DFT (r2SCAN) run on Cu5GeZn2 (space group Pm, monoclinic) finished: density ρ = 8.70 g/cc, energy relative to competing phases = 41 meV per atom, crystal binding energy relative to isolated atoms = 3.32 eV per atom, density of states at the Fermi level = 0.27 per eV per atom
Boltzmann equation in the hybrid HSE06, with Te's mass set to 28.1 run on Sc2SiTe (space group I41/amd), temperature: 300, mass of: Te, mass: 28.1 (remark: without scattering by electrons; metallic, and in good metals electrons carry most of the heat; the lattice part leaves out scattering by electrons, so may be too high) finished: HSE06 Boltzmann-transport mean phonon thermal conductivity at 300 K with mass substitution on one element = 15.34 W m⁻¹ K⁻¹, κ_L along the highest-κ_L direction with one element's mass modified (BTE, HSE06, 300 K) = 16.97 W m⁻¹ K⁻¹, HSE06 Boltzmann-transport lattice thermal conductivity κ_l along the poorest-conducting direction at 300 K after mass substitution on one element = 12.08 W m⁻¹ K⁻¹, lattice thermal conductivity anisotropy ratio κ_max/κ_min at 300 K (BTE, HSE06, one element's mass changed) = 1.40, average κ_L without isotope scattering at 300 K (HSE06 BTE, one element's mass modified) = 15.49 W m⁻¹ K⁻¹, HSE06 phonon BTE thermal conductivity in the a direction at 300 K with a modified mass for one atomic species = 16.97 W m⁻¹ K⁻¹